Computed values

compound & system & theory & remark & highest filled level relative to the polar Pca21 film's (aligned at the anions) [eV] & lowest empty level relative to the polar Pca21 film's (aligned at the anions) [eV] \\
\hline
non-polar orthorhombic (Pbcn) HfO2 & clamped to the polar phase's (001) plane at +1% biaxial strain, in its own lowest orientation & HSE06 on r2SCAN+rVV10 geometries & not checked against measurements & -0.23 & -0.08 \\
aluminum-doped ZrO$_{2}$, antipolar orthorhombic phase (Pbca), 6.25% of cation sites doped, 1.56% of oxygen sites vacant as compensation & Zr$_{30}$Al$_{2}$O$_{63}$ SQS supercell, one configuration, matched to the polar phase's (111) plane at +2% biaxial strain, own lowest-energy orientation & HSE06 on r2SCAN+rVV10 geometries & not checked against measurements; the polar phase is strongly distorted & 0.02 & 0.10 \\
Gd-doped tetragonal (P42/nmc) Hf$_{0.5}$Zr$_{0.5}$O$_{2}$ with Gd on 6.25% of cation sites and compensating vacancies on 1.56% of O sites & Hf$_{15}$Zr$_{15}$Gd$_{2}$O$_{63}$ SQS supercell, one configuration, matched to the polar phase's (111) plane at -1% biaxial strain, own lowest-energy orientation & HSE06 on r2SCAN+rVV10 geometries & not checked against measurements; 4f levels left out & -0.02 & 0.83 \\